DFT results

KCuScS3 in P21/m, No. 11 / r2SCAN meta-GGA / R at λ = 450 nm: 20 % / R at λ = 550 nm: 14 % / R at λ = 633 nm: 16 % / R at λ = 650 nm: 15 %
La4SnSbTe2 in P2/m / r2SCAN+rVV10 / R at λ = 450 nm: 33 % / R at λ = 550 nm: 36 % / R at λ = 633 nm: 33 % / R at λ = 650 nm: 32 %
Pd2ZnIn in P4/mmm, No. 123 / r2SCAN meta-GGA / R at λ = 450 nm: 40 % / R at λ = 550 nm: 44 % / R at λ = 633 nm: 59 % / R at λ = 650 nm: 62 %
BaAu2Ga3 in P6/mmm, No. 191 / r2SCAN meta-GGA / R at λ = 450 nm: 60 % / R at λ = 550 nm: 66 % / R at λ = 633 nm: 68 % / R at λ = 650 nm: 69 %
Mg2ZnGa9 in P4/mmm, No. 123 / r2SCAN meta-GGA / R at λ = 450 nm: 90 % / R at λ = 550 nm: 89 % / R at λ = 633 nm: 90 % / R at λ = 650 nm: 90 %
ScMg8Au6 in R-3 / r2SCAN meta-GGA / R at λ = 450 nm: 65 % / R at λ = 550 nm: 62 % / R at λ = 633 nm: 56 % / R at λ = 650 nm: 56 %
BaNb2As2 in I4/mmm / r2SCAN meta-GGA / R at λ = 450 nm: 47 % / R at λ = 550 nm: 39 % / R at λ = 633 nm: 37 % / R at λ = 650 nm: 40 %
Y3Mg3Ir2Ga in P-62m, No. 189 / r2SCAN meta-GGA / R at λ = 450 nm: 58 % / R at λ = 550 nm: 58 % / R at λ = 633 nm: 60 % / R at λ = 650 nm: 60 %